First-principles data

W2GeSi (No. 187)
functional: DFT-r2SCAN
volume: 15.3 Å³ per atom

Li3PSeS3 (No. 8)
functional: DFT-PBE
volume: 20.8 Å³ per atom

HfNbN2 (No. 187)
functional: DFT-PBE
volume: 11.2 Å³ per atom

InSn (No. 12)
functional: PET-OMAD-S (machine-learned potential)
remark: doubtful
volume: 26.0 Å³ per atom

Ti3Co3GeSi2 (No. 174)
functional: MACE-MPA-0 (machine-learned potential)
volume: 13.2 Å³ per atom

TiZrSnSiO8 (No. 2)
functional: optB88-vdW
volume: 11.1 Å³ per atom

CoCu4 (No. 12)
functional: DFT-PBEsol
volume: 11.1 Å³ per atom

Ca6As3BrCl2 (P31m)
functional: PET-OMat-S (machine-learned potential)
volume: 31.1 Å³ per atom